Calculated properties

Within HSE06-D3//r2SCAN+rVV10, atomic H adsorbed on Si(100)-(2×1), with one H on each dimer atom (areal density of adsorbates: 0.85 nm⁻²) (remark: not checked against measurements; a bond of the surface opens) is found to have an adsorption energy (negative if bound) of -1.24 eV and an adsorption energy (against half a free H2 molecule) of 1.03 eV.

The ligand transfer F* + Ga(CH3)3 → CH3* + GaF(CH3)2, which hands CH3 to a top Si atom (originally bonded to 3 O and 1 F) on (101) surface of α-cristobalite SiO2 with 4.9 F/nm² (surface unit cell of 1.63 nm²) was studied in rev-vdW-DF2//r2SCAN+rVV10 (remark: not checked against measurements), where its adsorption energy before reaction (negative if bound) equals -0.32 eV, its reaction energy (from the separated reactants to the separated products) equals -0.07 eV, its reaction energy (from the separated reactants to the adsorbed products, before desorption) equals -0.26 eV and its desorption energy of the gaseous product equals 0.19 eV.

rhenium at the [1-10] tilt Σ3 (112) symmetric coincidence-site-lattice grain boundary in BCC Mo (ground-state solute position, one solute per 0.73 nm² of boundary) was studied in r2SCAN, where its shortest Re-Mo distance from the solute equals 2.68 Å, its Bader charge of the Re solute equals -0.81 e and its Voronoi volume of the Re solute equals 15.7 Å³.

Within PBEsol + Landauer transport, the Ti-doped Σ9 (114)[1-10] symmetric tilt grain boundary in fcc Cu (substitutional solute on the Cu site, 0.92 atoms nm⁻²) (remark: the same calculation in r2SCAN missed its lab check on pure metals' clean boundaries; a lower structure may exist; may not be converged) is found to have a specific resistance added to the clean boundary's of 0.15 fΩ m², a specific resistance of 0.268 fΩ m², a mean electron reflection probability of 23.3 % and a Landauer conductance per area of 0.8701 ×10¹⁵ S/m².

Within CCSD(T)//ωB97X-D3(BJ), dissociative electron attachment to gas-phase W(NH2)2 producing W(NH2)⁻ and NH2 (remark: not checked against measurements; a ground state's spin is unsure) is found to have a thermochemical threshold energy at 0 K of 3.29 eV.

the reaction RuH2(PF3)4(g) + 3/2 [Al(CH3)2Cl]2(g) + 1/2 H2(g) → RuAl(s) + 2 Al(CH3)3(g) + 4 PF3(g) + 3 HCl(g) was studied in ωB97M-V with measured sublimation enthalpies and rev-vdW-DF2's formation energy of the solid (remark: this method missed its lab check), where its reaction enthalpy at 298 K equals 6.38 eV.

the gas-phase dissociation Zr(OEt)3⁺ → Zr(OEt)2⁺ + OEt was studied in ωB97M-V//ωB97X-D3(BJ) (remark: not checked against measurements; a structure keeps a stray imaginary mode), where its dissociation energy at 0 K equals 5.01 eV.

gaseous Si(SiCl3)⁺ (rearranged, cation of: (trichlorosilyl)silicon) was studied in ωB97M-V//ωB97X-D3(BJ), where its ground-state spin multiplicity equals 1.